With DFT (PBEsol), we obtain for S replacing Ru at the coincidence interface between RuAl(110) and Ti(0001) (area per solute 1.26 nm², surface cell ratio 10:18, relative rotation 5.3°, residual Ti strain -2.2% / -4.2%) (remark: not checked against measurements; an idealized interface, with no sites tried inside the Ti; the solute relaxes over 1 Å off that site) a segregation energy from a substitutional site in bulk RuAl (negative if bound) (most stable site) of -1.27 eV.
With r2SCAN meta-GGA, we obtain for zirconium-doped wurtzite GaN (12.5% of the cation sites) with 4.17% compensating cation vacancies (stress-free, one Ga$_{40}$Zr$_{6}$N$_{48}$ SQS, homogeneous ferroelectric reversal along the path through the layered-hexagonal nonpolar reference) (remark: the same calculation in r2SCAN+rVV10 missed its lab check; real films switch at far lower fields) an intrinsic coercive field from the path's steepest slope (forward) of 27.5 MV/cm and an intrinsic coercive field from the path's steepest slope (backward) of 28.0 MV/cm.
Calculations on the band of the bend of OH bonded to Si (mixed with the motion of the slab's own bonds; the higher in wavenumber of 2 such; one mode per cell) at the reacting site before the step O-H* + Si(nPr)Cl3 → O-SiCl3* + C3H8 on α-cristobalite SiO$_{2}$(101) with a single-silanol density of 4.9 nm⁻² (simulation cell of 1.6 nm²) with r2SCAN+rVV10 (remark: such values missed their lab check in r2SCAN+rVV10) yield a harmonic wavenumber of 981 cm-1.
With LAK on r2SCAN geometries, we obtain for an O atom (bonded to 3 In and 1 Ga; 2.95 Å from the defect) at interstitial H (charge +1; as a hydroxyl; nearest metals Ga at 2.5 Å, Zn at 2.5 Å, Zn at 2.7 Å, Ga at 2.8 Å and Ga at 3.0 Å) in amorphous InGaZnO$_{4}$ (a-InGaZnO$_{4}$) (remark: such values missed their lab check; a learned potential made the glass; includes a lasting rearrangement of the glass) a quadrupole coupling C_Q of ¹⁷O of -2.16 MHz.